Computed values

With HSE06+D3, we obtain for C5H8O3 (C2/c) a calculated band gap of 8.11 eV. With N12-SX, we obtain for TlInF6 (R-3) (lattice fixed to that of InRhF6) a calculated band gap of 4.78 eV. Calculations on SnPtMn (F-43m) (lattice fixed to that of UPtSn) with LDA yield a calculated band gap of 0.00 eV. Calculations on HfPt2Se3Te3 (P31m) with HSE06+D3(BJ) yield a calculated band gap of 0.87 eV. Calculations on MnCo2Al (Fm-3m) (+1.6% biaxial strain in the (110) plane) with v2-sregTM yield a calculated band gap of 0.00 eV. Calculations on Bi3Sn2Au6Sb (Amm2) (ε_[001] = +0.8%, uniaxial) with HSE06 yield a calculated band gap of 0.00 eV. Calculations on PdSiS (Pca2_1) with HSE12 yield a calculated band gap of 1.01 eV. With WC, we obtain for Ni2CoTa (Amm2) ((001) plane strained biaxially by +3%) a calculated band gap of 0.00 eV. Calculations on PtNbS2Se2 (Pm) (at a pressure of 2 GPa) with HSE06+D3(BJ) yield a calculated band gap of 0.00 eV. With PBEsol, we obtain for wolframite NbInO4 ((001) plane strained biaxially by -1%) a calculated band gap of 3.27 eV. Calculations on Rb2SnH5F (I4mm) with HSE06 yield a calculated band gap of 2.96 eV. With HSE06, we obtain for AlInSrF6 (P312) (lattice fixed to that of CaInAlF6) a calculated band gap of 4.84 eV. Calculations on NbHf2CrN4 (C2/m) with PBEsol+DMFT yield a calculated band gap of 0.00 eV. Calculations on Ti2W3Ta3 (Immm) (at a pressure of 4 GPa) with r2SCAN+D3(BJ)-ATM yield a calculated band gap of 0.00 eV. Calculations on Ni5Au2Rh4 (P-1) (lattice fixed to that of Co2Rh4Ni5) with PBEsol yield a calculated band gap of 0.00 eV. Calculations on In4SiO8 (C2/m) (at a pressure of 12 GPa) with PBEsol yield a calculated band gap of 1.34 eV. Calculations on C6N6O3 (P2_1) (at a pressure of 2 GPa) with HISS yield a calculated band gap of 3.99 eV. With GW (G₀W₀@r2SCAN), we obtain for NbAlO4 (P2_12_12) (+1% (100) biaxial strain, out-of-plane dimension fixed) a calculated band gap of 3.85 eV. With r2SCAN, we obtain for RuScC2 (P4/nmm) a calculated band gap of 0.00 eV. Calculations on CTe2 (P4_2/mnm) with HSE12s yield a calculated band gap of 1.57 eV. Calculations on AgScGe2 (P4/nmm) with HSE06 yield a calculated band gap of 0.00 eV. With HSE06, we obtain for AlFe2S2 (I4/mmm) (lattice fixed to that of Fe2TlS2) a calculated band gap of 0.00 eV. With GW (G₀W₀@r2SCAN), we obtain for CaZn3Se3Te (R3m) a calculated band gap of 2.07 eV. With GAM, we obtain for In2Ge2Te7 (Fd-3m) a calculated band gap of 0.00 eV. Calculations on Ag5Si (Amm2) (ε_[100] = +2%, uniaxial) with LDA yield a calculated band gap of 0.00 eV. Calculations on Pt2SnHfS8 (C2/c) with HSE06 yield a calculated band gap of 1.75 eV. Calculations on HfGe3O8 (P-1) (P-1 configuration, 46% heteroatomic pairs) with optB86b-vdW yield a calculated band gap of 2.75 eV. With HSE06, we obtain for zircon-type ZrSiO4 (+2% (110) biaxial strain, out-of-plane dimension fixed) a calculated band gap of 6.26 eV. Experimentally, unstrained ZrSiO4 (body-centred tetragonal, I41/amd) has a band gap of 6.5 eV (approximate). Calculations on MoWN2 (P-6m2) with HSE06 yield a calculated band gap of 0.00 eV. Calculations on BiSnCu (R-3m) (at a pressure of 6 GPa) with HLE17 yield a calculated band gap of 0.00 eV. Calculations on Bi5Sn2Ba4 (P2/m) with HSE06 yield a calculated band gap of 0.00 eV. With PBEsol, we obtain for NiCr3 (Cmmm) a calculated band gap of 0.00 eV.